Computed values

According to CCSD(T)//ωB97X-D3(BJ), gaseous Mo(OH)4 (name: tetrahydroxomolybdenum) (remark: not checked against measurements) has an IP_vert of 7.89 eV and an adiabatic ionization energy (AIE) of 7.08 eV.
At the LAK on r2SCAN geometries level, beryllium-doped InP (F-43m) with a dopant concentration of 6.1×10²⁰ atoms/cm³ (3.12% of the indium replaced) (non-SOC calculation, ordered array of charge-neutral dopants, undoped r2SCAN+rVV10 cell parameters) (remark: not checked against measurements) shows a penetration of the Fermi level into the valence band of the impurity-free host with as many holes in a uniform negative background of 0.165 eV.
At the vdW-DF2 level, HCl adsorbed on Cu(100), with half a layer of Cl in fourfold hollows (c(2×2)) (0.99 intact molecules per nm²) (remark: not checked against measurements) shows an adsorption energy, defined as E(adsorbate/surface) − E(surface) − E(free adsorbate) of -0.18 eV.
At the CCSD(T)//ωB97X-D3(BJ) level, dissociative ionization of gaseous CHFClI into CHFCl + I⁺ + 2 e⁻ by electron impact shows a 0 K thermochemical limit for the reaction of 12.30 eV.
At the rev-vdW-DF2 level, the TS geometry for migration of atomic hydrogen into Rh(110) (H areal density 1.6 nm⁻², path endpoints: lowest-energy sites on the surface and up to 2.15 Å below it) shows a signed vertical distance of H above the clean slab's top atoms of -0.59 Å, a distance from the hydrogen atom to its nearest rhodium neighbor of 1.70 Å and a Bader net atomic charge Q(H) of -0.10 e.
At the harmonic transition-state theory on RPBE//rev-vdW-DF2 level, SiI₂* → SiI* + I* on Si-terminated C54-TiSi₂(111) (17.6 preadsorbed Si/nm²) (surface cell area 1.36 nm²) (remark: the layer has a lower arrangement that the search missed; the surface itself rearranges; the layer rearranges into a lower form than its reference; the search may have missed a lower arrangement of the layer) shows a log10 of the reactive uptake coefficient per gas-surface collision at T = 300 °C of 0.0.
According to binary-encounter-Bethe (BEB) theory on Hartree-Fock orbitals with an ωB97M-V threshold, gaseous RuF2(NH2) (name: amidodifluororuthenium) (remark: not checked against measurements; Hartree-Fock's electronic state may differ from DFT's; a ground state's spin is unsure) has a Maxwellian electron-impact ionization rate coefficient at T_e = 2 eV of 1e-16 m³/s, a Maxwellian electron-impact ionization rate coefficient at T_e = 3 eV of 9.3e-16 m³/s, a Maxwellian electron-impact ionization rate coefficient at T_e = 5 eV of 7.2e-15 m³/s and a Maxwellian electron-impact ionization rate coefficient at T_e = 10 eV of 4.5e-14 m³/s.
At the r2SCAN+rVV10 level, the etch step (*Si)Si(OH)3 + H2O2(g) → *Si(OH) + Si(OH)4(g) (H2O2 breaking the last Si-Si back bond; once the site has reacted with 2 H2O) on H-terminated Si(111) (one H per surface Si atom) (1.15 nm² surface cell) (remark: not checked against measurements; may include the relief of strain in an etched pit) shows an energy of the separated products relative to the separated reactants of -5.25 eV.
According to r2SCAN+rVV10, (tert-butyl)phosphine adsorbed on Si₀.₅Ge₀.₅(100)-p(2×2) (bare surface, buckled dimers) (1.22 nm² supercell) (remark: one random arrangement of the alloy) has a shortest adsorbate–surface P–Si distance (P of the adsorbate, Si of the surface) of 2.29 Å.
At the CCSD(T)//ωB97X-D3(BJ) level, gaseous Se(NMe2) (name: (dimethylamido)selenium) (remark: not checked against measurements) shows an IP_vert of 7.57 eV, an adiabatic ionization energy (AIE) of 7.59 eV, a vertical electron affinity (VEA) of 0.86 eV, an adiabatic electron affinity (EA_a) of 1.50 eV and a vertical electron detachment energy of the anion of 1.76 eV.
According to HSE06, O vacancy with added F near the amorphous Al₂O₃/amorphous SiO₂ interface (0.6 Å into the a-Al₂O₃ from interface 1) (remark: one site in one model; includes a wider rearrangement of the stack; not checked against measurements) has a F dissociation energy to interstitial F 4.7 Å into a-SiO₂, E_F at the CBM of a-Al₂O₃ of 0.73 eV.
According to r2SCAN, C interstitial at the asymmetric 70° (10 6̄ 4̄ 1)/(8 6̄ 2̄ 9̄) grain boundary in hcp Ru (MLIP stability rank 39/94 (rank 1 most stable), solute coverage 0.99 atoms/nm²) has a minimum C-Ru internuclear distance of 1.98 Å, a Bader charge on the carbon solute of -0.82 e and a Voronoi volume of the C solute of 10.0 Å³.
According to HSE06-D3(BJ)//r2SCAN+rVV10, the reaction SrH* + F* + SiH4(g) → SrH2* + SiH3F(g) at a top Sr atom (originally bonded to 7 F) on SrF2(111) (1.29 nm² cell) (remark: not checked against measurements) has a reaction energy of the ligand's uptake of 1.32 eV.
According to HSE06, O on N's site in a stack of amorphous ZrO2 between TiN(001) electrodes with 5.2 more O per nm² (in the electrode's outer plane at interface 1, at a site bonded to 5 Ti, 8.6×10¹³ per cm²) (remark: one site in one model; only its sign was checked against measurements) has a ΔSBH for electrons (positive = increase in effective work function) of -0.02 eV.
At the HISS level, V_O near the a-HfO₂/a-InGaZnO₄ interface (0.0 Å into the amorphous HfO2 from interface 1, at a site bonded to 2 Hf + 1 In + 1 Zn, Fermi level at the VBM of amorphous InGaZnO4, against O2 molecules) (remark: one site in one model; includes a wider rearrangement of the stack; not converged with the cell's size; a lower structure may be missing; not checked against measurements) shows a formation energy for a defect charge of +2 of -4.73 eV.
According to RPBE on rescaled r2SCAN geometries, a free-standing 0.79 nm diameter [100] nanowire of Nb [Im-3m] (9 atoms per repeat) (remark: functionals differ widely on its moments) has a density of states at the Fermi level of 1.94 states/(eV atom).